{"compound": "PtI₂Br", "space_group": "C2/c", "system": "+1% biaxial strain in the (001) plane", "method": "hybrid DFT (HSE06)", "calculated energy gap [eV]": 1.07}
{"compound": "MoSn₃S₆Se₂", "space_group": "Pm", "method": "hybrid DFT (HSE06)", "calculated energy gap [eV]": 0.00}
{"compound": "ZrAuAg", "space_group": "I4mm", "method": "DFT (r2SCAN)", "calculated energy gap [eV]": 0.00}
{"compound": "Pb4Zn4Se7Te", "space_group": "P3m1", "method": "DFT (r2SCAN)", "calculated energy gap [eV]": 0.17}
{"compound": "Sr₄Pd₃Au₅Sn₂Ge₆", "space_group": "Fmm2", "method": "hybrid DFT (HSE06)", "calculated energy gap [eV]": 0.00}
{"compound": "C₅H₅Br₅", "space_group": "P2₁/c", "method": "PBEsol0", "calculated energy gap [eV]": 5.60}
{"compound": "SnSiTe3", "space_group": "P-31m", "system": "-1.5% biaxial strain in the (0001) plane", "method": "r2SCAN+rVV10", "calculated energy gap [eV]": 0.00}
{"compound": "2H-CuAlO₂", "space_group": "P6₃/mmc", "system": "+2.4% uniaxial strain along [11-20], other dimensions held", "method": "GW (G0W0@PBEsol)", "calculated energy gap [eV]": 3.01}
{"compound": "Ru3Pt2NiAl2", "space_group": "P4/mmm", "method": "hybrid DFT (HSE06)", "calculated energy gap [eV]": 0.00}
{"compound": "ZnSe", "space_group": "P42/mnm", "system": "-1.5% biaxial strain in the (100) plane", "method": "DD-RSH-CAM", "calculated energy gap [eV]": 3.01, "experiment": "unstrained ZnSe (sphalerite, F-43m): band gap = 2.58 eV (at Γ)"}
{"compound": "Hg₂Sn₂STe₃", "space_group": "Pmmm", "method": "DFT (LDA)", "calculated energy gap [eV]": 0.00}
{"compound": "WPo₃Se₈", "space_group": "R3̄m", "method": "hybrid DFT (HSE06)", "calculated energy gap [eV]": 0.00}
{"compound": "Ni₂Pd₂Au₃In₂", "space_group": "P1̄", "system": "P-1 order with 43% unlike pairs", "method": "HSEsol+SOC", "calculated energy gap [eV]": 0.00}
{"compound": "CoGa2O6", "space_group": "Pnnm", "system": "no spin", "method": "hybrid DFT (HSE06)", "calculated energy gap [eV]": 0.00}
{"compound": "K₃ScF₆", "space_group": "I4/m", "method": "DFT (PBEsol)", "calculated energy gap [eV]": 6.54}
{"compound": "calcite-type InBO₃", "system": "-1% uniaxial strain along [1-100]", "method": "HSE06@PBE", "calculated energy gap [eV]": 4.62, "experiment": "unstrained InBO3 (calcite type, R-3c): band gap = 5.3 eV (powder)"}